DFT results

As measured, MgSe (F-43m) has a band gap of 4.05 eV (zinc blende, 300 K).
Task: estimate the DD-r2SCANH result for zincblende MgSe (F-43m, no. 216).
Answer: calculated maximum gap around the Fermi energy 4.570 eV and calculated energy separation between the highest filled and lowest empty states 4.570 eV